DFT results

We ran DFT-r2SCAN on the (11-20) face of Hf4AuGaN2 in #187 (thickness t = 8.0 Å) and found that its work function Φ is 3.40 eV.
When Zr2TiSi2 in P4/mbm is calculated with DFT-HSE06, the DOS within ~0.4 eV of E_F is 0.656 states/eV per atom.